Calculated properties

| Formula | Symmetry | System | Functional | Remark | Result |
|---|---|---|---|---|---|
| CsPbCl$_3$ | R3m, #160 | -0.5% biaxial strain in the (0001) plane | HSE06@PBE | - | calculated smallest direct gap 2.463 eV |
| Au$_3$AgSn$_4$ | R3, #146 | - | GGA-PBE | - | lattice constant a 8.754 Å; lattice constant c 8.282 Å; density 10.64 g/cm³; mean distance to the nearest neighbour 2.894 Å; shortest distance from Ag to its first shell of neighbours 2.986 Å; longest distance from Ag to its first shell of neighbours 3.175 Å |
| Cd$_4$S$_2$SeTe | Cmmm, #65 | - | GGA-PBEsol | - | volume 22 Å³/atom |
| NaLuHf2O6 | Pmm2 | - | GGA-PBE | doubtful: it includes the strain energy of another functional's geometry | energy of formation -3.2 eV/atom |